r2SCAN+rVV10 run on amorphous In94Ga6 oxide (remark: a learned potential made the glass) finished: mass density ρm = 6.721 g/cm3, Young's modulus of elasticity = 101.470 GPa, average cation coordination number = 5.462, mean bond distance = 2.141 Å, per-atom formation energy = -1.776 eV atom⁻¹
HSE06 run on melt-quenched amorphous Hf16.67Si16.67O66.67 (at.%), O-site F, mean over sites (remark: this method missed its lab check; a learned potential made the glass) finished: vertical trap level above the valence band edge for q = 0 → +1 = 3.08 eV, vertical trap depth below the conduction band edge for q = 0 → +1 = 2.88 eV, vertical trap level above the valence band edge for q = -1 → 0 = 2.77 eV, vertical trap depth below the conduction band edge for q = -1 → 0 = 3.20 eV
r2SCAN+rVV10 run on melt-quenched amorphous (In2O3)0.712(SnO2)0.198(Al2O3)0.09 (remark: a learned potential made the glass) finished: mass density ρm = 6.516 g/cm3, Young's modulus of elasticity = 110.356 GPa, average cation coordination number = 5.550, mean bond distance = 2.116 Å, per-atom formation energy = -1.912 eV atom⁻¹
HSE06 run on melt-quenched amorphous Al25Hf12.5O62.5 (at.%), Al-site Ru, mean over sites (remark: this method failed its lab check; a learned potential made the glass) finished: effective correlation energy U for charge state +2 = 1.20 eV, effective correlation energy U for charge state +1 = 1.15 eV, effective correlation energy U for charge state 0 = 1.06 eV